the surface reaction AlH3I* + Cu* → AlH2I* + CuH* on θ-CuAl2(101) with a mixed Al/Cu surface termination was studied in rev-vdW-DF2 (remark: this method missed its lab check), where its activation barrier with respect to the separately adsorbed reactants equals 0.39 eV. A Li–H defect pair (Li_Ga–H_i) in β-Ga2O3 (charge 0, spin 1/2, on the Ga site with 4 O at a mean 1.84 Å, about C1 symmetry, nucleus: Ga with 4 O at 1.82 to 1.86 Å, 3.3 Å from the atom with the most spin) was studied in r²SCAN on HSE06 geometries, where its ⁶⁹Ga quadrupolar coupling constant CQ equals 16.9 MHz and its Voronoi spin population of the atom equals -0.002 electrons. Within r²SCAN+rVV10, a 4-atom Mg cluster on Mo(110) (unreacted with the surface) (remark: this method missed its lab check; a larger cell may hold a lower, longer shape) is found to have a total energy difference, heaped or upright configuration minus flat-lying configuration of 1.61 eV. Within ωB97M-V//r²SCAN+rVV10, the reaction Cd* + F* + H2(g) → CdH* + HF(g) at a top Cd atom (originally bonded to 7 F) on CdF2(111) (1.50 nm² cell) (remark: not checked against measurements; a state may be metastable) is found to have a reaction energy of the ligand uptake step of 1.44 eV. Within r²SCAN, interstitial N2 in a-InGaZnO with In:Ga:Zn = 2:1:1 (remark: a learned potential made the glass; not checked against measurements; a lower hop is often missed; one hop doesn't show how mobile it is) is found to have a std. dev. among sites neighboring voids of the lowest single-hop Ea for N2 migration (charge 0) of 1.24 eV. SiH3CH3 adsorbed on I-precovered (5.2 nm⁻²) Si-terminated NbSi2(10-12) (periodic surface cell of 1.53 square nanometres) was studied in rev-vdW-DF2 (remark: the surface itself rearranges; an adsorbed state may be short-lived), where its q_Bader(ads) equals -0.03 e, its change in work function due to adsorption equals -0.07 eV and its harmonic ν_max of the adsorbate equals 3018 cm⁻¹. Within r²SCAN, an O atom (bonded to 4 In; 2.93 Å from the defect) at an O vacancy holding one H (charge +1; as H on metal; the missing O was bonded to 2 In and 1 Ga; nearest metals Ga at 1.9 Å, In at 2.1 Å, In at 2.7 Å, In at 3.3 Å and In at 3.5 Å) in indium gallium oxide (amorphous, 2 In per 1 Ga) (remark: not checked against measurements; a learned potential made the glass; without the cell's charged background, about 0.2 eV higher per unit of positive charge; with the core hole its sign may differ) is found to have an initial-state ΔBE(O 1s) vs. the O mean in the defect-free film of 0.94 eV and a ΔEB(O 1s, initial state) with respect to the same site in the defect-free cell of 0.25 eV. An Al atom (bonded to 4 O at 1.73 to 1.82 Å; 3.0 Å from the defect's centre; 5.4 Å into the amorphous Al2O3 from the interface) at In on Al's site (charge 0; 5.1 Å into the amorphous Al2O3 from the interface) in a stack of a-Al2O3/a-InGaZnO4 stack was studied in PBEsol ΔSCF on HSE06 geometries (remark: atoms' shifts narrowly missed their lab check; one small model of the interface; the frozen core made Al's shifts 12% off in test molecules), where its EB(Al 2p, with defect) − EB(Al 2p, same atom without defect) equals 0.35 eV, its initial-state contribution to the Al 2p core-level shift relative to the same atom without the defect equals 0.40 eV and its core-hole screening contribution to the Al 2p shift with respect to the same atom in the absence of the defect equals -0.05 eV.